Simulation summary

Q: What does transition-state theory on optB88-vdW//r2SCAN+rVV10 (no better than guessing on published processes) give for the initial uptake of trimethylaluminium with no inhibitor on clean Cu(111) vs. a-Si3N4, σ(NH2) = 4.3 nm⁻², σ(NH) = 4.3 nm⁻² (gas-phase precursor at a pressure of 10 Pa) (remark: r2SCAN+rVV10 missed its lab check on sticking probabilities; first steps on ideal surfaces, not a film's selectivity; one patch of a glass that a learned potential made; the limits are for a further step that takes 1 s or no time; the slab has a lower form; this approach missed its lab check on selectivity; uptake on Cu(111) may be too high)?
A: The lower limit of log_10[R_uptake(Cu(111))/R_uptake(Si3N4)] at 150 °C is -8.7, the lower limit of log_10[R_uptake(Cu(111))/R_uptake(Si3N4)] at 250 °C is -7.3, the lower limit of log_10[R_uptake(Cu(111))/R_uptake(Si3N4)] at 350 °C is -5.9, the upper limit of the common logarithm of the uptake rate on Cu(111) divided by that on Si3N4, 150 °C is 0.0, the upper limit of the common logarithm of the uptake rate on Cu(111) divided by that on Si3N4, 250 °C is 0.5 and the upper limit of the common logarithm of the uptake rate on Cu(111) divided by that on Si3N4, 350 °C is 0.9.